Computed values

At the RPBE//r²SCAN+rVV10 level, the reaction Ta-O-H* + AlMe3 → Ta-O-AlMe2* + CH4 (next cycle's ligand exchange; following O-H* + TaCl5 → O-TaCl4* + HCl and then O-TaCl4* + H2O → O-TaCl3(OH)* + HCl and then O-TaCl3(OH)* + H2O → O-TaCl2(OH)2* + HCl and then O-TaCl2(OH)2* + H2O → O-TaCl(OH)3* + HCl and then O-TaCl(OH)3* + H2O → O-Ta(OH)4* + HCl; the grafted Ta is bonded to one O and one OH of the surface) on (101) face of α-cristobalite (SiO2) bearing 4.9 single silanols (≡Si–OH) per square nanometre (1.63 nm² cell) (remark: not checked against measurements) shows an energy of adsorption of the unreacted species (exothermic taken as negative) of -0.49 eV, an energy of reaction ΔE_r (reactants and products both separated) of -1.71 eV, a reaction energy at the best site found, after byproduct desorption and relative to the separated reactants of -2.16 eV, an energy change on going from infinitely separated reactants to surface-bound products, before any desorb of -1.66 eV and a desorption energy E_des of the gaseous product of -0.05 eV. According to ωB97M-V//r²SCAN+rVV10, the reaction Cr(CO)6 → Cr(CO)5* + CO (neutral ligand's displacement) on beta-Si3N4 (0001) surface, 6.0 NH2/nm² + 6.0 NH/nm² (1.50 nm² cell) (remark: not checked against measurements) has a precursor-state adsorption energy before reaction (negative = bound) of -0.45 eV, an E_rxn (separated products vs. separated reactants) of 0.21 eV, a reaction energy excluding product desorption (separated reactants to adsorbed products) of 0.13 eV and an E_des of the gaseous product of 0.08 eV. According to r²SCAN+rVV10, the reaction O-H* + ZnEt2 → O-ZnEt* + C2H6 (first ligand exchange) on hydroxylated monoclinic ZrO2(001), with 7.5 bridging OH per nm² (1.07 nm² cell) (remark: not checked against measurements) has an energy of adsorption of the unreacted species (exothermic taken as negative) of -1.17 eV, an energy of reaction ΔE_r (reactants and products both separated) of -2.07 eV, a reaction energy at the best site found, after byproduct desorption and relative to the separated reactants of -2.13 eV, an energy change on going from infinitely separated reactants to surface-bound products, before any desorb of -2.26 eV and a desorption energy E_des of the gaseous product of 0.19 eV. According to HSE06-D3(BJ)//r²SCAN+rVV10, the etch step (*N)(*O)2SiF + H2O(g) → (*O)2SiF(OH) + *NH (H2O breaking the Si-N back bond) on amorphous Si2N2O with NH2, OH and NH surface densities of 1.7, 3.4 and 3.4 nm⁻², respectively (at the Si that starts bonded to F at 1.59, O at 1.62, O at 1.62 and N at 1.70 Å, whose 1.70 Å bond breaks, 1.18 nm² cell) (remark: not checked against measurements; one patch of a glass that a learned potential made; one site of one small amorphous model; the surface is metastable, as it has a lower form) has an adsorption energy of the pre-reaction complex (negative if exothermic) of -0.82 eV. At the HSE06-D3(BJ)//r²SCAN+rVV10 level, the reaction O-GaCl2* + H2O → O-GaCl(OH)* + HCl (co-reactant's ligand exchange; following O-H* + GaCl3 → O-GaCl2* + HCl; the grafted Ga is bonded to one O and two OH of the surface) on hydroxylated beta-Ga2O3 (010) surface with 5.8 terminal and 5.8 bridging OH groups per square nanometre (1.37 nm² cell) (remark: not checked against measurements) shows a precursor-state adsorption energy before reaction (negative = bound) of -0.79 eV, an E_rxn (separated products vs. separated reactants) of 0.32 eV, a reaction energy excluding product desorption (separated reactants to adsorbed products) of -0.10 eV and an E_des of the gaseous product of 0.42 eV. At the ωB97M-V//r²SCAN+rVV10 level, the reaction PH2C(CH3)3(g) → PHC(CH3)3* + H* (dissociative adsorption; PHC(CH3)3 goes to the Ga atom and H to the As atom) at two bonded surface atoms (bare Ga and bare As) on clean GaAs (110) (1.35 nm² cell) (remark: not checked against measurements) shows a precursor-state adsorption energy before reaction (negative = bound) of -1.21 eV and an E(product) − E(separated reactants) of -0.65 eV. According to HSE06-D3(BJ)//r²SCAN+rVV10, the reaction Ga(C2H5)3(g) → Ga(C2H5)2* + C2H5* (dissociative adsorption; Ga(C2H5)2 goes to the P atom and C2H5 to the In atom) at two top atoms that face each other across a trough (bare In and bare P) on clean InP (110) (1.47 nm² cell) (remark: not checked against measurements) has a precursor-state adsorption energy before reaction (negative = bound) of -1.69 eV and an E(product) − E(separated reactants) of -1.64 eV. According to RPBE//r²SCAN+rVV10, the etch step CCl4(g) → CCl3 (near the surface, with no covalent bond to it) + Cl (on 2 In), where the CCl3 is held as a cation (CCl4 breaking its C-Cl bond) on clean bixbyite In2O3(111) surface (1.78 nm² cell) (remark: not checked against measurements) has an adsorption energy of the pre-reaction complex (negative if exothermic) of 0.26 eV and an energy change on forming the product from the separated reactants of 0.49 eV. At the r²SCAN+rVV10 level, the reaction H2O → OH* + H* (dissociative adsorption) on bare Ta(110) (1.23 nm² cell) (remark: not checked against measurements) shows a precursor-state adsorption energy before reaction (negative = bound) of -0.88 eV and an E(product) − E(separated reactants) of -3.51 eV. At the HSE06-D3(BJ)//r²SCAN+rVV10 with a ωB97M-V cluster correction level, the reaction Si-H* + Cu(acac)2 → Si-Cu(acac)* + Hacac (ligand exchange on a hydrogen-ended surface) on Si(100)-2×1 with both atoms of every dimer capped by a single H (1.18 nm² cell) (remark: not checked against measurements) shows a precursor-state adsorption energy before reaction (negative = bound) of -0.81 eV, an E_rxn (separated products vs. separated reactants) of 0.53 eV, a reaction energy excluding product desorption (separated reactants to adsorbed products) of -0.30 eV and an E_des of the gaseous product of 0.83 eV. According to rev-vdW-DF2//r²SCAN+rVV10, the reaction O-H* + AlMe2Cl → O-AlMe2* + HCl (first ligand exchange) on hydroxylated α-Al2O3(0001) surface with 15.3 nm⁻² of bridging OH (1.37 nm² cell) (remark: not checked against measurements) has an energy of adsorption of the unreacted species (exothermic taken as negative) of -1.84 eV, an energy of reaction ΔE_r (reactants and products both separated) of -0.29 eV, a reaction energy at the best site found, after byproduct desorption and relative to the separated reactants of -0.59 eV, an energy change on going from infinitely separated reactants to surface-bound products, before any desorb of -0.86 eV and a desorption energy E_des of the gaseous product of 0.57 eV. At the r²SCAN+rVV10 level, the ligand transfer F* + Zn(acac)2 → acac* + ZnF(acac), which hands acac to a top Li atom (originally bonded to 5 F) on LiF(100) surface (1.18 nm² cell) (remark: not checked against measurements; crowded by its periodic images) shows an adsorption energy of the unreacted molecule (negative = exothermic) of -1.26 eV. According to RPBE//r²SCAN+rVV10, the reaction Si-H* + Sn(NMe2)4 → Si-Sn(NMe2)3* + HNMe2 (ligand exchange on a hydrogen-ended surface) on Si0.5Ge0.5(100)-(2×1) slab whose dimer atoms each carry one H (1.22 nm² cell) (remark: not checked against measurements; one random arrangement of the alloy) has a precursor-state adsorption energy before reaction (negative = bound) of 0.68 eV, an E_rxn (separated products vs. separated reactants) of -0.09 eV, an E(separated products, best site found) − E(separated reactants) of -0.25 eV and a reaction energy excluding product desorption (separated reactants to adsorbed products) of 1.01 eV. According to r²SCAN+rVV10, the etch step (*Ge)2GeI2 + I(g) → (*Ge)GeI3 + *Ge• (I• breaking the Ge-Ge back bond; once the site has reacted with 1 HI) on Ge(111) with one H bonded to every outermost Ge atom (1.25 nm² cell) (remark: not checked against measurements; without the halogen atom's spin-orbit coupling) has an adsorption energy of the unreacted molecule (negative = exothermic) of -0.69 eV and an energy of reaction at the most stable site found, referenced to the separated reactants of -0.71 eV. According to r²SCAN+rVV10, the reaction O-H* + Sb(NMe2)3 → O-Sb(NMe2)2* + HNMe2 (first ligand exchange) on hydroxylated monoclinic HfO2(-111) surface with terminal and bridging OH densities of 2.3 and 2.3 nm⁻², respectively (1.31 nm² cell) (remark: not checked against measurements) has a precursor-state adsorption energy before reaction (negative = bound) of -1.75 eV, an E_rxn (separated products vs. separated reactants) of -1.78 eV, an E(separated products, best site found) − E(separated reactants) of -2.32 eV, a reaction energy excluding product desorption (separated reactants to adsorbed products) of -1.95 eV and an E_des of the gaseous product of 0.17 eV. At the ωB97M-V//r²SCAN+rVV10 with a CCSD(T) cluster correction level, the reaction H(g) + SiH2Cl* → SiH2* + HCl(g) (abstraction by a radical) at a surface C atom on diamond (111) (H-terminated apart from the reacting site) (a neighbouring C bears H, 0.88 nm² cell) (remark: not checked against measurements) shows a precursor-state adsorption energy before reaction (negative = bound) of 0.02 eV, an E_rxn (separated products vs. separated reactants) of 0.05 eV, a reaction energy excluding product desorption (separated reactants to adsorbed products) of -0.12 eV and an E_des of the gaseous product of 0.16 eV.